First-principles data

HSE06-D3(BJ)//r2SCAN+rVV10 gives the etch step (*Si)2(*SiH)SiH + H2O2(g) → (*Si)(*SiH)SiH(OH) + *Si(OH) (H2O2 breaking the Si-Si back bond) on (2×1)-reconstructed Si(100) carrying one H on every dimer atom (1.18 nm^2 surface supercell) (remark: not checked against measurements) an E_ads of the reactant prior to reaction (more negative = stronger binding) of -0.27 eV and a reaction energy referenced to the separated reactants of -4.00 eV.